Simulation summary

[PET-MAD-S 1.6 (machine-learned potential)] CsKMg2SbAs in Imm2: formation energy = -0.78 eV per atom
[DFT (PBEsol)] ZnCd5S5Se in P2: formation energy = -0.65 eV per atom
[DFT-LDA] AlInGa6Te4Se4 in P1 (remark: doubtful: it includes the strain energy of another functional's geometry): formation energy = -0.38 eV per atom
[DFT (PBEsol)] NaHgF3 in R3c: formation energy = -1.93 eV per atom
[DFT (r2SCAN)] CoGa2Al6 in Immm: formation energy = -0.16 eV per atom
[MACE-MPA-0 (machine-learned potential)] BaCuAs in I4_1md: formation energy = -0.73 eV per atom
[hybrid DFT (HSE06)] CaMg5Ag2 in Immm (remark: doubtful: it includes the strain energy of another functional's geometry): formation energy = -0.13 eV per atom
[PET-OMAD-S (machine-learned potential)] CaAuAl in P4/nmm: formation energy = -0.68 eV per atom
[PET-OMAD-S (machine-learned potential)] Y5GaSe4 in I4/m: formation energy = -1.67 eV per atom
[DFT-LDA] YScAlInN4 in Cm: formation energy = -1.43 eV per atom
[DFT (r2SCAN)] LiSrZnF6 in P312: formation energy = -2.93 eV per atom
[DFT (PBEsol)] Zr2Ti3Ge4 in P2_1/c: formation energy = -0.92 eV per atom